## ZnZrNb2O8 (space group P2)
r2SCAN shifted to the HSE06 gap results
direct absorption onset at α = 1 μm⁻¹: 4.96 eV
theoretical absorption onset energy minus bandgap: 0.10 eV
direct absorption onset at α = 10 μm⁻¹: 5.20 eV
direct optical absorption coefficient α at λ = 589 nm: 0.00 per μm
photovoltaic efficiency limit of a 0.5 μm film from direct optical transitions: 0.0 %

## SrCaTe4 (space group P4/nbm)
r2SCAN+rVV10 results
conduction-band effective mass: 0.45 mₑ

## Cs3AgPb2Br9 (space group P-3m1)
r2SCAN+rVV10 results
dNN(Ag–Br): 2.73 Å
dNN(Pb–Br): 2.86 Å
dNN(Cs–Br): 3.98 Å

## Ca3GaP3 (space group Cmce)
r2SCAN + SOC results
VB spin splitting: 0.00 meV
spin-splitting coefficient αVB: 0.00 eV Å
conduction-electron spin splitting: 0.00 meV
linear spin-splitting coefficient of the conduction band: 0.00 eV Å

## Y2Pt9In (space group P4/mmm)
r2SCAN meta-GGA results
DOS(EF): 0.73 per eV per atom

## Ti3Nb2 (space group I4/mmm)
r2SCAN meta-GGA results
resistivity × MFP, worst axis: 16.7 ×10⁻¹⁶ Ω m²

## NaLi2Np3S6 (space group C2/m)
r2SCAN meta-GGA results
E above hull: 25 meV atom⁻¹
atomisation energy per atom: 4.82 eV atom⁻¹
ρ: 5.77 g cm⁻³
energy of formation including the spin-orbit interaction: -1.857 eV atom⁻¹

## Li14Mn2S9 (space group P-3)
r2SCAN meta-GGA results
volume per atom: 16.9 Å³/atom

## TaVPd4 (space group C2/m)
r2SCAN meta-GGA results
theoretical band gap Eg: 0.00 eV

## LaScZrIr2 (space group I-4m2)
r2SCAN meta-GGA results
EFG tensor eigenvalue Vzz for La: 6.38 ×10²¹ V/m²
asymmetry parameter of the electric field gradient at La: 0.00
La NQCC (absolute value): 31.8 MHz
frequency of the uppermost La NQR line: 6.81 MHz
EFG tensor eigenvalue Vzz for Sc: 2.35 ×10²¹ V/m²
asymmetry parameter of the electric field gradient at Sc: 0.00

## Au3InSn (space group P21/m)
r2SCAN meta-GGA results
color coordinate L*: 88
CIE 1976 a* coordinate: 0.00
CIE 1976 b* coordinate: 4
C*ab: 4

## FrPbBiCl6 (space group P312)
r2SCAN+rVV10 results
volume per atom: 38.6 Å³/atom

## Ca2Pd5P2 (space group P4/mmm)
r2SCAN meta-GGA results
Pd 4d orbital occupancy per atom: 9.4
Pd 4d-band center vs. EF (occupied states): -3.08 eV
P 3p orbital occupancy per atom: 3.8
P 3p-band center vs. EF (occupied states): -4.61 eV

## La3NiSiS7 (space group P1)
r2SCAN meta-GGA results
E above hull: 13 meV atom⁻¹
atomisation energy per atom: 5.34 eV atom⁻¹
ρ: 4.45 g cm⁻³

## WMnB (space group C2/m)
r2SCAN meta-GGA results
EFG tensor eigenvalue Vzz for B: -0.32 ×10²¹ V/m²
asymmetry parameter of the electric field gradient at B: 0.56
B NQCC (absolute value): 0.317 MHz
frequency of the uppermost B NQR line: 0.166 MHz

## Sc2IrGa (space group Fm-3m)
r2SCAN meta-GGA results
volume per atom: 17.6 Å³/atom

## LiScGe (space group P-62m)
r2SCAN meta-GGA results
theoretical band gap Eg: 0.00 eV

## Cs2PbBr2Cl4 (space group I4/mmm)
r2SCAN+rVV10 results
EFG tensor eigenvalue Vzz for Br: 42.3 ×10²¹ V/m²
asymmetry parameter of the electric field gradient at Br: 0.00
Br NQCC (absolute value): 316 MHz
frequency of the uppermost Br NQR line: 158 MHz
EFG tensor eigenvalue Vzz for Cl: 16.9 ×10²¹ V/m²
asymmetry parameter of the electric field gradient at Cl: 0.04

## CuGa2Se3Cl (space group Cm)
r2SCAN+rVV10 shifted to the HSE06 gap results
theoretical absorption onset energy minus bandgap: 0.24 eV
direct absorption onset at α = 10 μm⁻¹: 3.31 eV
direct optical absorption coefficient α at λ = 589 nm: 1.6 per μm
photovoltaic efficiency limit of a 0.5 μm film from direct optical transitions: 22.2 %

## RbGa3Br8 (space group C2/m)
r2SCAN+rVV10 results
centroid of the occupied Br 4p PDOS (E_VBM = 0): -1.79 eV

## Dy3Pd2Ga9 (space group Immm)
r2SCAN meta-GGA results
color coordinate L*: 83
CIE 1976 a* coordinate: -1
CIE 1976 b* coordinate: 3
C*ab: 3

## C14H15N5S2 (space group P-1)
r2SCAN+rVV10 results
volume per atom: 10.0 Å³/atom

## SrYAgSeS2 (space group Cmcm)
r2SCAN meta-GGA results
remark: elastically unstable
elastic tensor component C44: -18.9 GPa
elastic tensor component C55: 26.8 GPa
elastic tensor component C66: 35.9 GPa

## TlBa2(OH)7 (space group C2/c)
r2SCAN meta-GGA results
elastic tensor component C11: 69.5 GPa
elastic tensor component C12: 29.3 GPa
elastic tensor component C13: 34.2 GPa
elastic tensor component C22: 58.6 GPa
elastic tensor component C23: 35.4 GPa
elastic tensor component C33: 71.7 GPa